Calculated properties

ZrIrNiSi2 in I-4m2, tetragonal | HSE06 | wavenumber of the lowest-lying optical phonon at the Brillouin zone centre (negative if imaginary): 137.4 cm⁻¹
Ti3Mo3Ge2Si in P-62m, -2% uniaxial strain along [0001] | r2SCAN (remark: without LO-TO splitting) | highest optical phonon frequency at Γ: 453 cm⁻¹
Rb2PtP2 in Cmcm | SCAN | calculated lowest direct band-gap energy E_dir: 1.010 eV
V3Ir5 in Amm2, orthorhombic | HSE06 | calculated E_gap: 0.00 eV